Calculated properties

| crystal | system | theory | remark | binding energy to a neighbouring Ru vacancy (positive if they attract) [eV] | barrier to hop into a neighbouring Ru vacancy [eV] |
|---|---|---|---|---|---|
| Ag on Ru's site in amorphous Ru70Ta30 | mean over sites | PBEsol on r2SCAN geometries | not checked against measurements; a learned potential made the glass; only 2 sites gave a value; sites were chosen for an easy hop of the host's atom | 0.28 | 0.11 |